At the PBE0-D3(BJ) level, the gas-phase reaction Al(CH3CH(CH2)CH3)2(hfac) → AlH(CH3CH(CH2)CH3)(hfac) + CH3C(CH2)CH3 (hfac: hexafluoroacetylacetonate) shows a magnitude of the imaginary frequency at the transition state of 597 cm⁻¹, a TS C···H distance (bond cleavage) of 1.625 Å, a TS Al···C distance (bond cleavage) of 2.163 Å and an Al–H distance in the transition state, forming bond of 1.678 Å.
According to HSE06-D3(BJ)//r²SCAN+rVV10, the reaction O-H* + O-Hf(NMe2)3* → (O)2Hf(NMe2)2* + HNMe2 (later ligand exchange; following O-H* + Hf(NMe2)4 → O-Hf(NMe2)3* + HNMe2; the grafted Hf is bonded to two O of the surface) on hydroxylated monoclinic ZrO2(-111), with 4.5 bridging OH per nm² (1.33 nm² cell) (remark: not checked against measurements) has an overall reaction energy to separated products, best site found of 0.95 eV.
At the r²SCAN level, oxygen interstitial at the coincident-site interface joining RuAl(110) to the Ti-terminated TiN(111) face (one impurity atom per 1.64 nm², near-coincidence match of 13:21 surface cells, in-plane rotation 11.3°, misfit accommodated by straining TiN 1.7% and -1.2%) (remark: not checked against measurements; an idealized interface, with no sites tried inside the TiN; the conductor would break within itself first) shows an E_seg,FS (interstitial site in bulk RuAl, solute on the TiN fracture surface, negative if favourable) of -4.65 eV.
According to HSE, a Si atom (bonded to 1 H at 1.51 Å and 4 N at 1.78 to 1.89 Å; bonded to the added H; 5.3 Å into the amorphous Si3N4 from the interface at the N face (000-1) of Al0.25Ga0.75N) at interstitial H (charge -1; 4.9 Å into the amorphous Si3N4 from the interface at the metal face (0001) of Al0.25Ga0.75N) in a stack of Si3N4 on the polar faces of Al0.25Ga0.75N (remark: one small model of the interface) has an IAO partial charge on Si in the ground state of 1.25 e.
According to transition-state theory on HSE06-D3(BJ)//r²SCAN+rVV10, the reaction O-H* + HfCp2Me2 → O-Hf(C5H5)2Me* + CH4 (HfCp2Me2 = bis(cyclopentadienyl)dimethylhafnium) at a full inhibitor layer of acetic acid (bound by AcOH + OH* → C2H3O2* + H2O; 6.7 per nm²), less one molecule per cell, on amorphous HfO2 with 6.7 OH per nm² (1.19 nm² cell, gas at 10 Pa) (remark: not checked against measurements; a surface atom is drawn up, over an unknown barrier; one patch of a glass that a learned potential made; with estimated vibrations) has a −k_B d ln k_des/d(1/T) of the gaseous product at 250 °C of 0.13 eV and a log10 of the rate coefficient for desorption of the gaseous product in s⁻¹ at 250 °C of 11.7.
At the ωB97M-V//ωB97X-D3(BJ) level, gaseous B(CF3)Cl2 (name: dichloro(trifluoromethyl)borane) (remark: not checked against measurements) shows a vertical electron affinity EA_v of 0.43 eV, an adiabatic electron affinity (AEA) of 1.01 eV and an anion vertical detachment energy of 1.94 eV.
At the RPBE//r²SCAN+rVV10 level, the etch step (*NH)(*O)2SiF + HCl(g) → (*O)2SiClF···*NH2 (HCl adding across the Si-N back bond; NH in place of one of the site's O neighbours) on α-cristobalite SiO2(101) with 4.9 single silanols per nm² (1.63 nm² cell) (remark: r2SCAN+rVV10 missed its lab check on barriers) shows an intrinsic activation energy (relative to the adsorbed reactant) of 0.76 eV, a transition state energy with respect to the separated reactants of 0.72 eV and a reverse reaction barrier of 0.09 eV.
At the rev-vdW-DF2//r²SCAN+rVV10 level, the etch step F2(g) → F (on a further Si and a further Si) + F (on the site's own Si), with the surface's Si-Si parted (the first reaction of F2 near the Si-Si dimer bond of (*Si)2(*SiH)SiH) on Si(100)-(2×1) slab fully H-capped at the dimers, one H per dimer atom (1.18 nm^2 surface supercell) (remark: not checked against measurements) shows a ΔE from the separated reactants to the product of -5.72 eV.
At the rev-vdW-DF2 level, the reaction Mo((CH3)3CN)2(N(CH3)2)2* → Mo(CH3C(CH2)(CH3)N)((CH3)3CN)(N(CH3)2)2* + H* on Mo(110) precovered with 4.6 NH per nm² (cell cross-section 1.75 nm^2) (remark: this method missed its lab check on clean surfaces' barriers) shows a forward barrier E_a,fwd, referenced to the adsorbed reactant of 0.76 eV, an E_TS relative to the gas-phase reactant of -2.74 eV and a difference in gas-referenced transition-state energy between the covered and clean surfaces (covered − clean) of 1.18 eV.
At the PBEsol + harmonic transition-state theory on rescaled r²SCAN geometries and vibrations level, B_i migration in WSi2 [I4/mmm] (fastest direction: [001], at 1 bar B2H6 and 1 bar H2, dilute limit, compound formation neglected) (remark: not checked against measurements) shows a log₁₀[Φ/(atoms m⁻¹ s⁻¹)] at 100 °C of -31.6, a log₁₀[Φ/(atoms m⁻¹ s⁻¹)] at 400 °C of -5.1 and a log₁₀[Φ/(atoms m⁻¹ s⁻¹)] at 800 °C of 7.2.
According to rev-vdW-DF2, an adlayer of Me-amd on Si-terminated NiSi2(111) (1.15 nm² cell, Me-amd: N,N'-dimethylacetamidinate) has an electron work function at a surface coverage of 0.9 nm⁻² of 3.32 eV, a mean Bader partial charge summed over each adsorbate, at 0.9 adsorbates per square nanometer of -0.84 e, an electron work function at a surface coverage of 1.7 nm⁻² of 2.50 eV, a mean Bader partial charge summed over each adsorbate, at 1.7 adsorbates per square nanometer of -0.89 e, an electron work function at a surface coverage of 2.6 nm⁻² of 1.99 eV and a mean Bader partial charge summed over each adsorbate, at 2.6 adsorbates per square nanometer of -0.92 e.
According to HSE, aluminum incorporated on the zinc sublattice complexed with lithium incorporated on the zinc sublattice (Al_Zn–Li_Zn) in InGaZnO4 [P2/m] (cation-ordered supercell, global-minimum configuration found per charge state) (remark: the supercell may bias an open shell's anisotropy; not checked against measurements) has a strain derivative of the defect formation energy, dE_f/dε, for biaxial tension in the (001) plane, q = +1, E_F at the VBM of 137 meV/% and a formation energy strain slope, uniaxial tension ∥ [100], q = +1, E_F − E_VBM = 0 of 31 meV/%.